* zinc molybdenum oxide (P21/c), Cr-for-Mo substitution, sublattice concentration 1/4: DFT-PBEsol substitutional energy 1.04 eV